Computed values

## HfO2:Fe (Pca2₁, 12.5% cation-site substitution, 3.12% of O sites vacant for charge balance), zero stress, one Hf28Fe4O62 SQS supercell, coherent switching path through the t-phase
DFT (PBEsol) results
remark: not checked against measurements
switching barrier: 81.3 meV per formula unit
energy of the reversed state relative to the start, with the dopants left in place: 63.2 meV per formula unit
spontaneous polarization (half the charge switched along c): 43.8 μC/cm²

## Zn and Hf co-doped wurtzite AlN (4.17% and 4.17% of cation sites, respectively), 0 GPa, one Al44Zn2Hf2N48 quasirandom supercell, lowest of the unconstrained ferroelectric switching paths found, 48 formula units
r2SCAN+rVV10 results
remark: not checked against measurements
switching barrier: 84.7 meV per formula unit